compound, symmetry, functional, result
CGa2Ta3, #213, r2SCAN, average atomic basin volume of tantalum from Bader analysis 14.7 Å^3; average atomic basin volume of gallium from Bader analysis 15.8 Å^3; average atomic basin volume of carbon from Bader analysis 11.0 Å^3
Er2GeRh3, #166, r2SCAN, distance between the nearest rhodium and germanium atoms 2.52 angstrom; distance between the nearest erbium and rhodium atoms 2.87 angstrom
Pt2ScZn2, #11, r2SCAN, average atomic basin volume of scandium from Bader analysis 9.7 Å^3; average atomic basin volume of platinum from Bader analysis 21.3 Å^3; average atomic basin volume of zinc from Bader analysis 12.6 Å^3
VCoPd, C2/m, r2SCAN, mean Bader charge on vanadium atoms 1.11 e; mean Bader charge on cobalt atoms -0.39 e; mean Bader charge on palladium atoms -0.72 e